First-principles data

formula  symmetry  case  method  remark  electron affinity χ [eV]
vacancy-ordered double perovskite Cl6Cs2Te  -  (111) surface plane, slab thickness = 12.0 Å  r2SCAN  -  3.2
GaO  Immm, No. 71  (100) surface plane, slab thickness = 9.8 Å  HISS  -  3.0
IrPTe  Pbca  (001) surface, 6.1 Å film  HSE06  -  4.0
CuO6Ta2  P-1, No. 2  (001) surface plane, slab thickness = 5.9 Å  rMS-RPBEl  not the ground state  3.4
Cd3Cl2O2  P2_1/c, No. 14  (001) surface plane, slab thickness = 11.9 Å  r2SCAN  -  4.6
CsO  Cmce  (110) surface, 8.0 Å film  HSE06  -  0.7
CoITe  P2_1/m, No. 11  sheet, 1 layer thick  rev-vdW-DF2  -  4.4
F6In2Zr  C2/m, No. 12  (010) surface plane, slab thickness = 7.7 Å  r2SCAN  -  3.3